DFT results

* Pd4AlGe (Pmc21): DFT (r2SCAN) ⟨V_Bader⟩(Pd) 17.3 Å^3, ⟨V_Bader⟩(Al) 6.2 Å^3, ⟨V_Bader⟩(Ge) 12.8 Å^3
* LaY4Al2 (R-3m, #166): DFT (r2SCAN) ⟨V_Bader⟩(La) 27.5 Å^3, ⟨V_Bader⟩(Y) 23.9 Å^3, ⟨V_Bader⟩(Al) 38.0 Å^3
* La3Ag4Si4 (Immm, #71): DFT (r2SCAN) ⟨V_Bader⟩(La) 22.0 Å^3, ⟨V_Bader⟩(Ag) 20.3 Å^3, ⟨V_Bader⟩(Si) 22.3 Å^3
* trisodium orthoborate (Na3BO3) (P2_1/c, #14): DFT (r2SCAN) ⟨V_Bader⟩(Na) 8.5 Å^3, ⟨V_Bader⟩(B) 1.7 Å^3, ⟨V_Bader⟩(O) 18.7 Å^3